Calculated properties

Within PBEsol+D3, Ca2MgZnN2I2 in Cmm2 (on the lattice of Ca2MgCdN2I2) is found to have an electron effective mass m* of 0.26 m0.
SnZn₂O₄ in Pbam (ε_biax = -0.5% in the (001) plane) was studied in LAK, where its electron effective mass m* equals 0.23 m0. When unstrained SnZn2O4 (Fd-3m) is measured, the electron mass is 0.23 m_e.
GeSiN₂O in Cm (uniaxial [010] strain of +3%, laterally clamped) was studied in DFT-PBE, where its electron effective mass m* equals 0.44 m0.
Within PBE+D4, γ-Si₃N₄ (under 4 GPa pressure) is found to have an electron effective mass m* of 0.39 m0. In the lab, Si3N4 (amorphous) shows an electron mass of 0.5 m_e (film, approximate value).
Al3As2Sb in P3m1 was studied in RPBE, where its electron effective mass m* equals 0.09 m0.
Within DFT-r2SCAN, BiHfSrKO₆ in F4̄3m (ε_biax = +1.5% in the (001) plane) (remark: doubtful) is found to have an electron effective mass m* of 0.36 m0.
TaLi₇O₆ in R3 (+1.5% (0001) biaxial strain, out-of-plane dimension fixed) was studied in DFT-PBEsol (remark: doubtful: the differences between the cells may be largely numerical noise or rounding), where its electron effective mass m* equals 2.38 m0.
Within PBE+D4, Al₅GaAs₆ in Pmm2 (ε_biax = +3% in the (001) plane) is found to have an electron effective mass m* of 0.08 m0.